Relaxed structures from a DFT study of Hf(N(CH3)2)4 adsorbed on Si-terminated HfSi(210) (axes b < c < a)

They can include metastable forms and reference structures, such as a clean host or a free molecule. Learned potentials proposed many of the starting structures, and made any amorphous part.

A slab (C8H24Hf49N4Si48), relaxed in rev-vdW-DF2 with the first 40 atoms held:
133
Lattice="14.6273 0 0 -0.3528 14.6231 0 0 0 25" pbc="T T F"
Si 0.354 1.42 6
Si 6.852 2.216 6
Si 11.236 5.076 6
Si 3.107 5.872 6
Si 7.491 8.732 6
Si 13.99 9.527 6
Si 3.746 12.387 6
Si 10.244 13.183 6
Hf 12.425 0.544 6.156
Hf 2.293 3.295 6.156
Hf 8.68 4.2 6.156
Hf 13.176 6.951 6.156
Hf 4.935 7.856 6.156
Hf 9.431 10.607 6.156
Hf 1.19 11.512 6.156
Hf 5.686 14.262 6.156
Hf 9.094 0.878 6.669
Hf 13.59 3.629 6.669
Hf 5.349 4.534 6.669
Hf 9.845 7.285 6.669
Hf 1.604 8.19 6.669
Hf 6.1 10.94 6.669
Hf 12.486 11.846 6.669
Hf 2.355 14.596 6.669
Si 4.535 1.957 6.825
Si 11.034 2.753 6.825
Si 0.79 5.613 6.825
Si 7.289 6.409 6.825
Si 11.673 9.269 6.825
Si 3.543 10.065 6.825
Si 7.928 12.925 6.825
Si -0.201 13.721 6.825
Si 4.901 0.217 8.543
Si 9.285 3.077 8.543
Si 1.156 3.873 8.543
Si 5.54 6.732 8.543
Si 12.038 7.528 8.543
Si 1.795 10.388 8.543
Si 8.293 11.184 8.543
Si 12.677 14.044 8.543
Hf 7.496 8.595 8.738
Hf 13.856 9.521 8.745
Hf 0.351 1.291 8.756
Hf 6.727 2.199 8.771
Hf 11.233 4.942 8.755
Hf 2.968 5.869 8.765
Hf 3.745 12.253 8.755
Hf 10.107 13.175 8.767
Hf 11.66 1.624 9.226
Hf 3.388 2.557 9.246
Hf 7.909 5.274 9.247
Hf 14.274 6.218 9.244
Hf 4.161 8.941 9.242
Hf 10.536 9.868 9.215
Hf 0.425 12.591 9.235
Hf 6.786 13.525 9.231
Si 13.508 3.597 9.346
Si 9.758 7.237 9.348
Si 2.271 14.56 9.346
Si 9.074 0.786 9.41
Si 5.309 4.447 9.351
Si 1.563 8.116 9.359
Si 6.022 10.904 9.353
Si 12.473 11.751 9.391
Hf 4.815 0.237 11.177
Hf 9.283 3.002 11.189
Hf 1.065 3.89 11.187
Hf 5.529 6.63 11.179
Hf 11.957 7.506 11.165
Si 6.287 9.221 11.248
Hf 1.8 10.32 11.195
Si 10.745 12.041 11.204
Hf 12.68 13.969 11.17
Si 2.602 12.911 11.349
Si 7.407 1.075 11.374
Si 13.831 1.936 11.354
Si 3.629 4.736 11.378
Si 10.072 5.583 11.364
Si -0.13 8.43 11.353
Hf 8.186 11.149 11.374
Hf 1.493 0.614 11.612
Hf 5.998 3.331 11.625
Hf 12.373 4.274 11.61
Hf 2.244 6.995 11.628
Hf 8.571 7.884 11.61
Hf 4.863 11.552 11.609
Si 10.546 9.662 11.915
Hf 13.077 10.696 11.861
Hf 9.444 14.242 11.861
Si 11.511 1.697 11.983
Si 0.299 12.643 12.022
Si 6.746 13.39 12.001
Si 3.41 2.412 12.068
Si 7.746 5.289 12.078
Si 14.291 6.083 12.062
Si 4.002 8.952 12.066
H 7.236 8.798 13.648
H 9.066 8.628 13.771
N 8.33 10.644 13.819
H 12.135 14.006 13.946
Hf 10.349 11.607 14.012
C 8.169 9.208 14.1
N 12.55 10.824 14.092
N 10.012 13.826 14.062
H 11.983 8.751 14.21
H 7.948 14.297 14.347
H 13.721 9.058 14.443
H 6.311 10.955 14.435
H 7.34 12.395 14.527
H 11.671 0.82 14.564
C 12.708 9.452 14.65
H 13.483 12.694 14.566
C 11.299 14.338 14.585
C 7.332 11.312 14.683
C 8.918 14.467 14.837
H 9.438 0.936 14.875
H -0.197 11.27 15.004
C 13.403 11.675 14.957
H 8.091 8.996 15.18
H 11.499 14.005 15.619
H 10.232 9.327 15.719
H 12.58 9.464 15.745
H 7.519 11.098 15.752
H 8.846 14.094 15.871
H 12.994 11.708 15.986
N 10.251 11.429 16.086
C 10.146 10.05 16.546
H 10.326 13.349 16.993
H 9.18 9.859 17.058
C 10.193 12.293 17.249
H 10.948 9.801 17.27
H 9.224 12.196 17.783
H 10.985 12.029 17.98

A slab (C8H24Hf49N4Si48), relaxed in rev-vdW-DF2 with the first 40 atoms held:
133
Lattice="14.6273 0 0 -0.3528 14.6231 0 0 0 25" pbc="T T F"
Si 0.354 1.42 6
Si 6.852 2.216 6
Si 11.236 5.076 6
Si 3.107 5.872 6
Si 7.491 8.732 6
Si 13.99 9.527 6
Si 3.746 12.387 6
Si 10.244 13.183 6
Hf 12.425 0.544 6.156
Hf 2.293 3.295 6.156
Hf 8.68 4.2 6.156
Hf 13.176 6.951 6.156
Hf 4.935 7.856 6.156
Hf 9.431 10.607 6.156
Hf 1.19 11.512 6.156
Hf 5.686 14.262 6.156
Hf 9.094 0.878 6.669
Hf 13.59 3.629 6.669
Hf 5.349 4.534 6.669
Hf 9.845 7.285 6.669
Hf 1.604 8.19 6.669
Hf 6.1 10.94 6.669
Hf 12.486 11.846 6.669
Hf 2.355 14.596 6.669
Si 4.535 1.957 6.825
Si 11.034 2.753 6.825
Si 0.79 5.613 6.825
Si 7.289 6.409 6.825
Si 11.673 9.269 6.825
Si 3.543 10.065 6.825
Si 7.928 12.925 6.825
Si -0.201 13.721 6.825
Si 4.901 0.217 8.543
Si 9.285 3.077 8.543
Si 1.156 3.873 8.543
Si 5.54 6.732 8.543
Si 12.038 7.528 8.543
Si 1.795 10.388 8.543
Si 8.293 11.184 8.543
Si 12.677 14.044 8.543
Hf 7.487 8.596 8.745
Hf 13.857 9.523 8.748
Hf 0.35 1.288 8.759
Hf 6.717 2.21 8.758
Hf 11.225 4.947 8.768
Hf 2.97 5.869 8.764
Hf 3.748 12.249 8.761
Hf 10.117 13.178 8.761
Hf 11.661 1.623 9.248
Hf 3.39 2.555 9.245
Hf 7.909 5.282 9.238
Hf 14.275 6.216 9.241
Hf 10.528 9.865 9.216
Hf 0.427 12.587 9.237
Hf 6.784 13.521 9.249
Si 9.057 0.793 9.348
Si 5.307 4.45 9.35
Hf 4.172 8.937 9.251
Si 2.273 14.556 9.35
Si 13.507 3.593 9.35
Si 9.745 7.251 9.411
Si 1.569 8.113 9.354
Si 6.021 10.9 9.351
Si 12.466 11.755 9.41
Hf 4.816 0.228 11.187
Hf 9.295 2.989 11.184
Hf 1.07 3.885 11.185
Hf 5.553 6.639 11.185
Hf 11.959 7.519 11.171
Hf 1.817 10.308 11.188
Hf 8.198 11.224 11.171
Hf 12.701 13.975 11.187
Si -0.113 8.402 11.319
Si 6.36 9.227 11.316
Si 10.787 12.104 11.326
Si 7.384 1.081 11.362
Si 13.836 1.936 11.368
Si 3.638 4.741 11.374
Si 10.086 5.581 11.364
Si 2.608 12.895 11.363
Hf 1.496 0.603 11.618
Hf 5.994 3.325 11.616
Hf 12.381 4.269 11.619
Hf 2.267 6.999 11.62
Hf 4.894 11.566 11.62
Hf 9.395 14.322 11.622
Hf 8.648 7.904 11.913
Si 10.515 9.77 11.88
Hf 13.108 10.615 11.899
Si 7.756 5.257 12.027
Si 14.304 6.079 12.044
Si 0.299 12.619 12.034
Si 11.519 1.651 12.068
Si 3.41 2.409 12.063
Si 4.036 8.958 12.065
Si 6.805 13.383 12.073
H 11.391 5.814 14.05
N 8.781 8.088 14.143
H 7.775 9.981 14.119
N 12.92 10.37 14.144
H 14.197 8.667 14.344
H 9.738 11.755 14.344
H 12.04 12.313 14.342
H 6.717 8.586 14.447
H 0.417 10.243 14.404
Hf 10.937 9.108 14.457
H 9.315 6.066 14.584
C 7.723 9.008 14.63
C 14.124 9.704 14.7
H 13.779 12.251 14.704
C 12.827 11.698 14.802
H 7.623 6.478 14.93
H 12.907 5.714 14.987
C 11.85 6.043 15.026
C 8.661 6.86 14.959
N 11.759 7.462 15.313
C 9.626 11.624 15.436
H 7.83 9.182 15.716
H 8.544 11.698 15.662
H 11.336 5.443 15.804
H 14.096 9.701 15.806
N 10.176 10.349 15.878
H 12.598 11.586 15.879
H 10.133 12.478 15.928
H 8.919 7.062 16.018
H 13.444 7.443 16.611
C 12.381 7.75 16.603
H 12.351 8.827 16.837
C 9.993 10.168 17.306
H 11.866 7.213 17.424
H 10.299 9.164 17.628
H 8.928 10.297 17.587
H 10.572 10.912 17.89

A slab (C8H24Hf49N4Si48), relaxed in rev-vdW-DF2 with the first 40 atoms held:
133
Lattice="14.6273 0 0 -0.3528 14.6231 0 0 0 25" pbc="T T F"
Si 0.354 1.42 6
Si 6.852 2.216 6
Si 11.236 5.076 6
Si 3.107 5.872 6
Si 7.491 8.732 6
Si 13.99 9.527 6
Si 3.746 12.387 6
Si 10.244 13.183 6
Hf 12.425 0.544 6.156
Hf 2.293 3.295 6.156
Hf 8.68 4.2 6.156
Hf 13.176 6.951 6.156
Hf 4.935 7.856 6.156
Hf 9.431 10.607 6.156
Hf 1.19 11.512 6.156
Hf 5.686 14.262 6.156
Hf 9.094 0.878 6.669
Hf 13.59 3.629 6.669
Hf 5.349 4.534 6.669
Hf 9.845 7.285 6.669
Hf 1.604 8.19 6.669
Hf 6.1 10.94 6.669
Hf 12.486 11.846 6.669
Hf 2.355 14.596 6.669
Si 4.535 1.957 6.825
Si 11.034 2.753 6.825
Si 0.79 5.613 6.825
Si 7.289 6.409 6.825
Si 11.673 9.269 6.825
Si 3.543 10.065 6.825
Si 7.928 12.925 6.825
Si -0.201 13.721 6.825
Si 4.901 0.217 8.543
Si 9.285 3.077 8.543
Si 1.156 3.873 8.543
Si 5.54 6.732 8.543
Si 12.038 7.528 8.543
Si 1.795 10.388 8.543
Si 8.293 11.184 8.543
Si 12.677 14.044 8.543
Hf 10.109 13.177 8.748
Hf 0.352 1.291 8.756
Hf 6.722 2.209 8.757
Hf 11.231 4.941 8.756
Hf 2.975 5.865 8.76
Hf 7.491 8.596 8.762
Hf 13.853 9.524 8.761
Hf 3.744 12.253 8.758
Hf 11.656 1.625 9.22
Hf 3.391 2.557 9.249
Hf 7.92 5.28 9.227
Hf 14.27 6.213 9.24
Hf 4.167 8.935 9.244
Hf 0.422 12.591 9.248
Hf 6.787 13.518 9.239
Hf 10.53 9.87 9.252
Si 12.448 11.764 9.35
Si 2.27 14.556 9.347
Si 9.065 0.781 9.405
Si 13.499 3.605 9.403
Si 5.311 4.453 9.353
Si 9.768 7.248 9.351
Si 1.565 8.107 9.351
Si 6.016 10.897 9.35
Hf 4.808 0.22 11.18
Hf 9.27 2.999 11.22
Hf 1.087 3.889 11.186
Hf 5.539 6.656 11.179
Hf 11.956 7.544 11.189
Hf 1.804 10.301 11.187
Hf 8.2 11.197 11.187
Hf 12.716 13.945 11.168
Si 7.381 1.063 11.307
Si 13.886 1.929 11.298
Si 10.767 12.062 11.327
Si 3.651 4.733 11.368
Si 10.102 5.578 11.358
Si -0.103 8.396 11.365
Si 6.345 9.238 11.372
Si 2.596 12.889 11.361
Hf 1.511 0.594 11.621
Hf 6.018 3.329 11.626
Hf 2.264 6.991 11.619
Hf 8.637 7.923 11.613
Hf 13.14 10.651 11.618
Hf 4.876 11.559 11.616
Si 11.573 1.599 11.89
Hf 12.355 4.206 11.875
Hf 9.396 14.32 11.874
Si 7.757 5.331 11.983
Si 14.306 6.075 12.04
Si 6.771 13.368 12.04
Si 3.419 2.408 12.073
Si 4.019 8.955 12.065
Si 10.556 9.732 12.067
Si 0.282 12.606 12.072
H 7.149 1.72 13.905
H 6.687 3.466 14.044
N 12.273 3.792 14.122
H 11.808 14.022 14.117
N 9.732 14.562 14.135
H 13.607 2.117 14.22
H 14.414 3.7 14.291
Hf 10.577 2.179 14.37
N 8.721 3.04 14.45
H 10.691 12.654 14.361
C 7.328 2.645 14.466
H 8.474 5.158 14.511
H 11.357 5.697 14.461
C 13.513 3.142 14.614
C 10.863 13.72 14.599
H 8.028 0.116 14.705
H 13.094 5.636 14.814
C 12.152 5.061 14.879
H 8.371 13.131 14.95
C 8.586 14.213 15.01
C 8.86 4.33 15.136
H 9.911 4.553 15.37
H 6.961 2.511 15.505
H 13.517 3.111 15.716
H 10.981 13.807 15.693
H 11.945 4.868 15.951
H 8.306 4.325 16.093
H 8.811 14.462 16.065
H 12.899 0.965 16.202
N 10.989 1.887 16.38
C 12.183 1.293 16.967
H 9.08 2.54 17.044
C 10.037 2.18 17.443
H 11.924 0.408 17.581
H 12.705 2.005 17.637
H 9.825 1.275 18.048
H 10.428 2.948 18.142

A slab (C8H24Hf49N4Si48), relaxed in rev-vdW-DF2 with the first 40 atoms held:
133
Lattice="14.6273 0 0 -0.3528 14.6231 0 0 0 25" pbc="T T F"
Si 0.354 1.42 6
Si 6.852 2.216 6
Si 11.236 5.076 6
Si 3.107 5.872 6
Si 7.491 8.732 6
Si 13.99 9.527 6
Si 3.746 12.387 6
Si 10.244 13.183 6
Hf 12.425 0.544 6.156
Hf 2.293 3.295 6.156
Hf 8.68 4.2 6.156
Hf 13.176 6.951 6.156
Hf 4.935 7.856 6.156
Hf 9.431 10.607 6.156
Hf 1.19 11.512 6.156
Hf 5.686 14.262 6.156
Hf 9.094 0.878 6.669
Hf 13.59 3.629 6.669
Hf 5.349 4.534 6.669
Hf 9.845 7.285 6.669
Hf 1.604 8.19 6.669
Hf 6.1 10.94 6.669
Hf 12.486 11.846 6.669
Hf 2.355 14.596 6.669
Si 4.535 1.957 6.825
Si 11.034 2.753 6.825
Si 0.79 5.613 6.825
Si 7.289 6.409 6.825
Si 11.673 9.269 6.825
Si 3.543 10.065 6.825
Si 7.928 12.925 6.825
Si -0.201 13.721 6.825
Si 4.901 0.217 8.543
Si 9.285 3.077 8.543
Si 1.156 3.873 8.543
Si 5.54 6.732 8.543
Si 12.038 7.528 8.543
Si 1.795 10.388 8.543
Si 8.293 11.184 8.543
Si 12.677 14.044 8.543
Hf 3.743 12.252 8.749
Hf 0.356 1.282 8.761
Hf 6.725 2.211 8.759
Hf 11.233 4.943 8.758
Hf 2.972 5.866 8.757
Hf 7.479 8.603 8.772
Hf 13.852 9.524 8.764
Hf 10.113 13.177 8.75
Hf 11.662 1.619 9.239
Hf 3.39 2.554 9.246
Hf 7.916 5.277 9.247
Hf 14.273 6.21 9.245
Hf 4.164 8.937 9.236
Hf 10.529 9.873 9.239
Hf 6.783 13.519 9.212
Si 13.509 3.588 9.349
Si 5.311 4.449 9.347
Si 9.763 7.248 9.348
Si 1.562 8.106 9.349
Hf 0.427 12.592 9.252
Si 9.073 0.786 9.41
Si 5.999 10.904 9.414
Si 12.451 11.769 9.354
Si 2.276 14.555 9.351
Hf 4.805 0.253 11.172
Hf 9.307 3.005 11.187
Hf 1.07 3.883 11.186
Hf 5.55 6.643 11.184
Hf 11.955 7.533 11.182
Hf 1.808 10.295 11.185
Hf 8.21 11.172 11.175
Hf 12.697 13.962 11.19
Si 7.39 1.135 11.323
Si 10.765 12.06 11.333
Si 2.616 12.882 11.328
Si 13.844 1.927 11.361
Si 3.639 4.738 11.36
Si 10.092 5.587 11.367
Si -0.107 8.396 11.373
Si 6.345 9.233 11.38
Hf 1.501 0.598 11.62
Hf 6.001 3.354 11.62
Hf 12.379 4.257 11.618
Hf 2.248 6.981 11.614
Hf 8.637 7.915 11.617
Hf 13.148 10.655 11.62
Hf 4.902 11.561 11.915
Si 6.771 13.418 11.865
Hf 9.355 14.285 11.907
Si 11.535 1.652 12.037
Si 4.011 8.913 12.024
Si 10.567 9.719 12.027
Si 3.409 2.418 12.065
Si 7.775 5.303 12.067
Si 14.294 6.063 12.064
Si 0.29 12.613 12.066
H 8.666 10.938 13.891
H 5.387 0.667 14.07
N 5.083 11.692 14.164
H 3.721 13.345 14.224
N 9.095 14.157 14.153
H 10.473 12.53 14.305
H 8.483 1.436 14.353
H 6.023 9.801 14.491
Hf 7.05 12.993 14.521
H 10.244 1.46 14.644
H 2.985 11.768 14.594
C 3.895 12.383 14.725
H 11.174 14.129 14.655
C 9.319 0.87 14.789
H 4.265 9.812 14.762
C 10.27 13.502 14.775
C 5.192 10.403 14.883
H 8.201 9.628 15.002
C 8.635 10.649 14.969
C 5.603 0.812 15.14
H 6.032 1.831 15.248
H 9.696 10.583 15.281
N 6.168 14.424 15.633
H 4.639 0.795 15.685
N 7.874 11.601 15.743
H 4.027 12.574 15.808
H 9.152 0.774 15.878
H 10.104 13.339 15.858
H 5.349 10.567 15.966
C 6.834 0.011 17.038
C 7.783 11.229 17.139
H 7.19 1.045 17.213
H 7.404 10.194 17.248
H 7.275 13.953 17.379
H 8.773 11.268 17.634
H 7.098 11.891 17.686
H 5.593 14.476 17.68
